DFT results

Q: What does r2SCAN give for In_Ge at the a-Ti₀.₆₂(Si,Ge)0.38/Si₀.₅Ge₀.₅ interface (layer 1, site 3, neighbors: 3 Ti + 1 Ge + 2 Si, sample 3)?
A: The volume added by the dopant is 5.44 Å³, the energy left once the dopant is taken out is 0.00018 eV and the volume change left once the dopant is taken out, in size is 0.032 Å³.

Q: What does r2SCAN give for a substitutional antimony impurity at the a-Ti₀.₅₀(Si,Ge)0.50-on-Si₀.₅Ge₀.₅ contact (sample 21, atomic plane 4, Si site 1, first shell of 1 Ge and 3 Si)?
A: The volume added by the dopant is 10.5 Å³, the energy left once the dopant is taken out is 0.00048 eV and the volume change left once the dopant is taken out, in size is 0.54 Å³.

Task: estimate the r2SCAN result for the P-for-Si substitution at plane 3, site 1 (4-fold coordinated by Si) in a-Ti₀.₃₃Si₀.₆₇-on-Si contact sample 3.
Answer: volume added by the dopant -2.24 Å³, energy left once the dopant is taken out 0.00054 eV and volume change left once the dopant is taken out, in size 0.25 Å³

Q: What does r2SCAN give for the B-for-Si substitution at plane 5, site 2 (4-fold coordinated by Si) in a-Ti₀.₅₀Si₀.₅₀-on-Si contact sample 5?
A: The volume added by the dopant is -10.8 Å³, the energy left once the dopant is taken out is 0.00020 eV and the volume change left once the dopant is taken out, in size is 0.0056 Å³.